crystal & system & method & remark & stable charge with the Fermi level at the VBM of Si0.75Ge0.25 [e] & stable charge with the Fermi level at the CBM of Si0.75Ge0.25 [e] \\
\hline
interstitial H near the interface of pseudomorphic Si on Si0.75Ge0.25(001) & 2.7 Å into the Si0.75Ge0.25 from interface 1, bonded to 2 Si at charge +1, bonded to 1 Si at charge -1 & HSE & one site in one model; shallow levels aren't counted & 1 & -1 \\